First-principles data

1. MgGaBi (Pnma): r2SCAN+rVV10 nearest neighbours (Mg–Bi) 2.93 Å, nearest neighbours (Ga–Bi) 2.95 Å
2. rhombohedral SnGeO₃ (R-3, no. 148): r2SCAN+rVV10 mean Bader charge (Sn) 1.41 e, mean Bader charge (Ge) 2.55 e, mean Bader charge (O) -1.32 e
3. cubic Nb₆SnTe (Pm-3, no. 200): r2SCAN mean Bader basin volume (Nb) 17.0 Å³, mean Bader basin volume (Sn) 21.8 Å³, mean Bader basin volume (Te) 23.7 Å³
4. rhombohedral SbAs (R-3m, no. 166): r2SCAN+rVV10 states at the Fermi level per eV per atom of its element (Sb 5s) 0.017, states at the Fermi level per eV per atom of its element (Sb 5p) 0.051, states at the Fermi level per eV per atom of its element (As 4s) 0.012, states at the Fermi level per eV per atom of its element (As 4p) 0.052
5. tetragonal Nb₄Co₅As₅ (I-4, no. 82): HSE06 calculated least direct gap 1.89 eV, calculated band gap with spin-orbit coupling 1.76 eV
6. MgW4O12 (P1): HSE06 sizes of the largest moments within atomic spheres (W) 0.34 μB
7. LaPd2Sn2 (P21/m): r2SCAN field gradient Vzz (La) 3.11 ×10²¹ V/m², field gradient's asymmetry (La) 0.16, quadrupole coupling size (La) 15.5 MHz, highest NQR line (La) 3.31 MHz
8. Ta3W (Pm-3n): r2SCAN bulk modulus 228 GPa
9. CuNiCrO4 (Imma): r2SCAN+U volume 10.0 Å³ per atom
10. orthorhombic Cs₅Cu₃I₂Cl₆ (Cmcm, no. 63): r2SCAN+rVV10 shifted to the HSE06 gap onset of direct absorption at 1 per μm 3.92 eV, calculated onset above band gap 0.10 eV, onset of direct absorption at 10 per μm 4.37 eV, direct absorption at 589 nm 0.00 per μm, efficiency of an ideal solar cell 0.5 μm thick by direct absorption 0.1 %
11. orthorhombic Ca₂ZnO₃ (Immm, no. 71): r2SCAN with spin–orbit coupling valence spin splitting 0.00 meV, valence spin splitting coefficient α 0.00 eV Å, conduction spin splitting 0.00 meV, conduction spin splitting coefficient α 0.00 eV Å
12. PrNdO2(CN2) (P3m1): r2SCAN distance to the next valence band 0.00 eV
13. tetragonal Sc₂TiN₃ (I4/mmm, no. 139): r2SCAN states at the Fermi level per eV per atom of its element (Sc 3d) 0.20, states at the Fermi level per eV per atom of its element (Ti 3d) 0.71, states at the Fermi level per eV per atom of its element (N 2p) 0.070
14. LaYGeS (R3m): r2SCAN+rVV10 interband ε2 (3 eV) 8.5, interband ε2 (5 eV) 7.0
15. monoclinic KTl₅Cl₆ (C2/m, no. 12): r2SCAN+rVV10 volume 31.9 Å³ per atom
16. YCm3(PO4)4 (Cm): r2SCAN calculated band gap 4.59 eV
17. Cs2Cu2TiS4 (P42/mcm): r2SCAN+rVV10 field gradient Vzz (S) 5.14 ×10²¹ V/m², field gradient's asymmetry (S) 0.51, quadrupole coupling size (S) 8.62 MHz, highest NQR line (S) 4.49 MHz
18. monoclinic Cu₂MnSnTe₂Se₂ (C2, no. 5): r2SCAN+rVV10 formation energy -0.35 eV per atom
19. tetragonal Ba₂AuGa₃Sn₄ (P-4m2, no. 115): r2SCAN resistivity times mean free path along worst axis 109 ×10⁻¹⁶ Ω m²
20. orthorhombic Sr₂Ga₃Ge (Fmmm, no. 69): r2SCAN states at the Fermi level per eV per atom of its element (Sr 4d) 0.30, states at the Fermi level per eV per atom of its element (Ga 4s) 0.002, states at the Fermi level per eV per atom of its element (Ga 4p) 0.17, states at the Fermi level per eV per atom of its element (Ge 4s) 0.003, states at the Fermi level per eV per atom of its element (Ge 4p) 0.17
21. tetragonal Sc₅Mg₂NiPd₂ (P4/mbm, no. 127): r2SCAN width of hyperbolic range 0.00 eV, mean interband ε2 from 800 to 2500 nm 38
22. TaWSeS3 (Pm): r2SCAN+rVV10 shear modulus 36.5 GPa, Young's modulus 89.9 GPa, Poisson ratio 0.23, density 7.70 g/cm³, hydrostatic bulk modulus 40.4 GPa, universal anisotropy index 6.0
23. rhombohedral NiIr (R-3m, no. 166): r2SCAN states at the Fermi level 1.08 per eV per atom
24. tetragonal ordered RhIn₀.₅Ga₀.₅ (P4/mmm, no. 123): r2SCAN states at the Fermi level 0.30 per eV per atom